First-principles data

GaN(0001), with OH on three in four of the top Ga atoms and H2O on the rest, band of the O-H stretch of weakly hydrogen-bonded OH bonded to Ga (the higher in wavenumber of 2 such; one mode per cell), 1.0 nm² cell; DFT-PBEsol (remark: not checked against measurements; the slab has an unscreened polarization field; another conformer than in r2SCAN+rVV10; rough, from few k-points); IR band intensity per simulation cell (sum over both field directions parallel to the surface): 81 km/mol